DFT-PBEsol predicts that Pb4PtS4Se [R-3m] (remark: doubtful) has a density of electronic states g(E) within roughly 0.2 eV on either side of the Fermi level of 0.336 states/eV per atom.